Calculated properties

Task: estimate the SCAN result for C1 Cr1 N3 Ti7 (C2, No. 5) (remark: doubtful: it includes the strain energy of another functional's geometry).
Answer: energy of mixing from Ti8CN3 and Cr8CN3 in the C222 structure 7.082 meV/atom